ωB97M-V//ωB97X-D3(BJ) predicts that the gas-phase reaction HfCl4 + cyclo[NHSiH2NHSiH2] → Hf(cyclo[NSiH2NHSiH2])Cl3 + HCl (second reactant: a molecular model of a silazane ring of two Si; surface modeled: silicon nitride) (remark: not checked against measurements; the saddle lies below the separated products; a structure keeps a stray imaginary mode) has an enthalpy of the singlet transition state relative to the separated reactants at 298 K of 43.2 kJ/mol.
ωB97M(2)//PBE0-D3(BJ) gives the gas-phase reaction Sr(OtBu)2 → Sr(OH)(OtBu) + Me2C=CH2 (remark: not checked against measurements) an enthalpy of activation, ΔH‡, at T = 298 K for one step of 256.9 kJ/mol.
r²SCAN-D4//PBE0-D3(BJ) predicts that the gas-phase reaction SiMe3(NEt2) + HF → SiMe2F(NEt2) + CH4 (remark: not checked against measurements; the barrier from the reactants' complex may be much higher) has a H_TS − ΣH(separated reactants) at 298 K, one step of 112.1 kJ/mol.
ωB97M-V//PBE0-D3(BJ) gives the gas-phase reaction Ir(EtCp)(CO)2 + H2 → IrH(CO)2 + EtCpH (remark: not checked against measurements; the saddle lies below the separated products; oxidative addition wasn't searched) a H_TS − ΣH(separated reactants) at 298 K, one step of 163.7 kJ/mol, a one-step Gibbs free energy barrier at 298 K and 1 bar relative to the separated reactants of 199 kJ/mol, a one-step Gibbs free energy barrier at 500 K and 1 bar relative to the separated reactants of 224 kJ/mol and a one-step Gibbs free energy barrier at 700 K and 1 bar relative to the separated reactants of 250 kJ/mol.
ωB97M-V//ωB97X-D3(BJ) predicts that the gas-phase abstraction WF6 + SiCl3 → WF5 + SiCl3F (remark: this method missed its lab check on activation energies; strong spin-orbit coupling is left out) has an activation enthalpy ΔH‡ at 298 K for the doublet pathway from isolated reactants of 11.9 kJ/mol.
CCSD(T)//ωB97X-D3(BJ) predicts that the gas-phase addition MoO2Br2 + CH3OH → MoO(CH3O)(OH)Br2 (remark: not checked against measurements; its basis overbinds saddles with such heavy atoms, so the barrier is probably too low) has an enthalpy of the singlet transition state relative to the separated reactants at 298 K of 72.0 kJ/mol.
r²SCAN-D4//ωB97M-V gives the gas-phase reaction AlMeCl2 + H2O → AlMeCl(OH) + HCl (remark: not checked against measurements; the saddle lies below the separated products; the reactants first form a complex; the barrier from the reactants' complex may be much higher) a H_TS − ΣH(separated reactants) at 298 K, one step of -22.0 kJ/mol.
r²SCAN-D4//ωB97X-D3(BJ) predicts that the gas-phase reaction of NiCl2 with H2O giving the oxidative-addition product NiH(OH)Cl2 (remark: the same calculation in ωB97M-V missed its lab check on activation energies) has an activation enthalpy at 298 K relative to the separated reactants on the triplet surface of 255.5 kJ/mol.
CCSD(T)//PBE0-D3(BJ) gives the gas-phase reaction AlH3 + H2S → AlH2(SH) + H2 (remark: not checked against measurements; the barrier from the reactants' complex may be much higher) a H_TS − ΣH(separated reactants) at 298 K, one step of 5.8 kJ/mol.
PW6B95-D3(BJ)//ωB97X-D3(BJ) predicts that the gas-phase reaction HfCpCl3 + cyclo[NHSiH2NHSiH2] → Hf(cyclo[NSiH2NHSiH2])Cl3 + CpH (second reactant: a molecular model of a silazane ring of two Si; surface modeled: silicon nitride) (remark: not checked against measurements; a structure keeps a stray imaginary mode) has an enthalpy of the singlet transition state relative to the separated reactants at 298 K of 111.5 kJ/mol.
PW6B95-D3(BJ)//ωB97X-D3(BJ) predicts that the gas-phase reaction MoOCl4 + SiH3OH → MoO(OSiH3)Cl3 + HCl (second reactant: a molecular model of a lone silanol, in its smallest model; surface modeled: silica) (remark: not checked against measurements) has an enthalpy of the singlet transition state relative to the separated reactants at 298 K of 14.9 kJ/mol.
ωB97M-V//ωB97X-D3(BJ) predicts that the gas-phase protolysis Rh(C2H4)2Cp + N2H4 → Rh(NH2NH)(C2H4)2 + CpH (remark: this method missed its lab check on activation energies) has an enthalpy of the singlet transition state relative to the separated reactants at 298 K of 141.9 kJ/mol.
CCSD(T)//ωB97X-D3(BJ) predicts that the gas-phase protolysis RhCl3 + N2H4 → Rh(NH2NH)Cl2 + HCl (remark: the same calculation in ωB97M-V missed its lab check on activation energies; the saddle lies below the separated products; a ground state's spin is unsure; its basis overbinds saddles with such heavy atoms, so the barrier is probably too low) has an enthalpy of the singlet transition state relative to the separated reactants at 298 K of -157.2 kJ/mol.
ωB97M-V//ωB97X-D3(BJ) predicts that gas-phase ligand exchange between NbF5 and SiH2Cl2 to form NbHF4 and SiHCl2F (remark: not checked against measurements) has an enthalpy of the singlet transition state relative to the separated reactants at 298 K of 60.9 kJ/mol.
ωB97M(2)//PBE0-D3(BJ) predicts that the gas-phase reaction Mn(iPr-amd)2 + NH3 → Mn(NH2)(iPr-amd) + HiPr-amd (iPr-amd: N,N'-diisopropylacetamidinato) (remark: not checked against measurements; the saddle lies below the separated products; the reactants first form a complex; the barrier from the reactants' complex may be much higher) has a H_TS − ΣH(separated reactants) at 298 K, one step of -7.7 kJ/mol.
ωB97M(2)//PBE0-D3(BJ) gives the gas-phase reaction W(OEt)5 → WH(OEt)4 + MeCHO (remark: not checked against measurements; the saddle lies below the separated products) an enthalpy of activation, ΔH‡, at T = 298 K for one step of 163.4 kJ/mol.
ωB97M(2)//PBE0-D3(BJ) predicts that the gas-phase reaction InH2(iPr) → InH3 + propene (remark: not checked against measurements) has an enthalpy of activation, ΔH‡, at T = 298 K for one step of 145.4 kJ/mol.
CCSD(T)//ωB97X-D3(BJ) predicts that gas-phase abstraction from GeCl4 by CH3 to form GeCl3 and CH3Cl (remark: the same calculation in ωB97M-V missed its lab check on activation energies; its basis overbinds saddles with such heavy atoms, so the barrier is probably too low) has an activation enthalpy ΔH‡ at 298 K for the doublet pathway from isolated reactants of 79.8 kJ/mol.
r²SCAN-D4//ωB97X-D3(BJ) gives the gas-phase silylation Zn(C2H5)2 + SiHCl3 → Zn(SiCl3)(C2H5) + C2H6 (remark: not checked against measurements) an enthalpy of the singlet transition state relative to the separated reactants at 298 K of 118.6 kJ/mol.
PBE0-D3(BJ)//ωB97X-D3(BJ) gives the insertion reaction SiCl(CH3)3 + SiCl2 → CH3Si(CH3)2SiCl3 in the gas phase (remark: the same calculation in ωB97M-V missed its lab check on activation energies) an enthalpy of the singlet transition state relative to the separated reactants at 298 K of 29.9 kJ/mol.
r²SCAN-D4//PBE0-D3(BJ) predicts that the gas-phase reaction Sc(N(CH3)2)3 → ScH(N(CH3)2)2 + CH3NCH2 (remark: the same calculation in ωB97M-V missed its lab check on main-group barriers; the saddle lies below the separated products) has a ΔH‡ at 298 K for one step of 106.3 kJ/mol.
r²SCAN-D4//PBE0-D3(BJ) predicts that the gas-phase reaction La(NEtMe)3 → LaH(NEtMe)2 + MeN=CHMe (remark: not checked against measurements; the saddle lies below the separated products) has an enthalpy of activation, ΔH‡, at T = 298 K for one step of 89.5 kJ/mol.
ωB97M-V//PBE0-D3(BJ) in PySCF gives the gas-phase reaction InH2(SMe) → InH + MeSH (remark: not checked against measurements) an enthalpy of activation, ΔH‡, at T = 298 K for one step of 194.9 kJ/mol.
r²SCAN-D4//PBE0-D3(BJ) gives the gas-phase reaction Ti(NEt2)4 + HF → TiF(NEt2)3 + HNEt2 (remark: not checked against measurements; the reactants first form a complex; the barrier from the reactants' complex may be much higher) a H_TS − ΣH(separated reactants) at 298 K, one step of -55.3 kJ/mol.